When PdScP in No. 157 is calculated with DFT-LDA (remark: doubtful: the average over energy may be far from the value at the Fermi level itself, and can even change the other way), the density of states within about 0.4 eV of the Fermi level is 0.267 states/eV per atom.
When Pt at the Cu position (Pt_Cu) (9-fold site) in Sn2Cu4Sc3 in No. 157 (1/12 substitution) is calculated with WC, the density of states within about 0.4 eV of the Fermi level is 0.603 states/eV per atom.
We ran r²SCAN+SOC on the neutral N interstitial (N_i) in Al2LaSi2 in No. 164 (cell size N_atoms = 45) and found that its density of states within about 0.4 eV of the Fermi level is 0.306 states/eV per atom.
When Pb substituting for Ag in Pt3Ag in I4/mmm (11.1% Pb) is calculated with DFT (PBEsol), the density of states within about 0.4 eV of the Fermi level is 1.083 states/eV per atom.
When Al4PtCo2Ru in No. 123 is calculated with r2SCAN meta-GGA, the density of states within about 0.4 eV of the Fermi level is 0.335 states/eV per atom.
We ran HSE06 hybrid DFT on a neutral Nb-on-Hf antisite in Hf2NbC3 in I4/mmm (30-atom cell) and found that its density of states within about 0.4 eV of the Fermi level is 0.202 states/eV per atom.
We ran HSE06 hybrid DFT on a neutral vanadium-on-Ni antisite (site 3 of 3) in Ni5V3 in No. 55 (cell size N_atoms = 32) and found that its density of states within about 0.4 eV of the Fermi level is 0.662 states/eV per atom.
We ran OFR2 on Ge at the C position (Ge_C) (site 1 of 2) in Si6C in No. 160 (1/8 substitution) and found that its density of states within about 0.4 eV of the Fermi level is 0.076 states/eV per atom.
When Al8ZrB18 in No. 12 (dopants close together) is calculated with DFT (PBEsol), the density of states within about 0.4 eV of the Fermi level is 0.137 states/eV per atom and the interaction energy of the pair (negative for attraction) is -0.280 eV.
When Be at the In position (Be_In) (3-fold site) in In3Se4 in No. 166 (1/12 substitution) is calculated with HSE06+D3(BJ), the density of states within about 0.4 eV of the Fermi level is 0.142 states/eV per atom.
When PtBa6Sb2 in No. 157 is calculated with HSE06 hybrid DFT, the density of states within about 0.4 eV of the Fermi level is 0.737 states/eV per atom.
When CuCdSr4P2As2 in No. 8 is calculated with HSE06 hybrid DFT, the density of states within about 0.4 eV of the Fermi level is 0.259 states/eV per atom.
We ran DFT-LDA on Ga at the Zn position (Ga_Zn) (next to 4 Ta and 8 Zn) in Zn3Ta in No. 123 (1/24 substitution) and found that its density of states within about 0.4 eV of the Fermi level is 0.293 states/eV per atom.
When CdNaK2F6 in No. 87 is calculated with OFR2 (remark: doubtful: the average over energy may be far from the value at the Fermi level itself, and can even change the other way), the density of states within about 0.4 eV of the Fermi level is 0.555 states/eV per atom.
When a neutral C vacancy defect (Vac_C) (next to 2 Fe) in FeY2C2 in No. 12 (cell size N_atoms = 30) is calculated with r²SCAN+rVV10, the density of states within about 0.4 eV of the Fermi level is 0.498 states/eV per atom, the spin polarisation near the Fermi level is -20.52 %, the net spin moment of the cell is 10.89 μB and the largest spin moment on one atom is 2.456 μB.
We ran DFT (PBEsol) on Pt at the Ru position (Pt_Ru) in L12 Ru3Nb (1/24 substitution) and found that its density of states within about 0.4 eV of the Fermi level is 1.038 states/eV per atom.